DFT results

| Formula | System | Theory | Remark | E_ads (negative for stable adsorption) [eV] |
|---|---|---|---|---|
| SiF2 adsorbed on the clean Co(0001) surface | molecular adsorption, coverage 1.19 nm⁻² | r²SCAN+rVV10 | this method missed its lab check; a lower site may have been missed | -2.70 |